Calculated properties

We ran transition-state theory on r2SCAN+rVV10 on the reaction OH* + tBuCOOH → O2CtBu* + H2O (tBuCOOH = pivalic acid) on amorphous SiO2 with 4.1×10¹⁴ OH/cm² (10 Pa gas pressure, 1.45 nm² cell) (remark: this method missed its lab check on sticking probabilities; one patch of a glass that a learned potential made; the saddle covers only part of the step; the slab has a lower form) and found that its log10 of the net rate per site in s⁻¹, ignoring competing reactions (150 °C) is -1.9, its log10 of the net rate per site in s⁻¹, ignoring competing reactions (250 °C) is -1.5, its log10 of the net rate per site in s⁻¹, ignoring competing reactions (350 °C) is -1.6 and its log10 of the net rate per site in s⁻¹, ignoring competing reactions (450 °C) is -1.6.
When NH3 adsorbed on bare Mo(110) (coverage 0.89 per nm², intact) is calculated with r2SCAN+rVV10, the deformation energy of the surface is 0.10 eV, the deformation energy of the adsorbate is 0.01 eV, the interaction energy of the deformed adsorbate and surface is -1.33 eV, the nonlocal dispersion term of the adsorption energy is -0.17 eV, the zero-point energy change on adsorption is 0.10 eV and the highest harmonic wavenumber of the adsorbate is 3542 cm-1.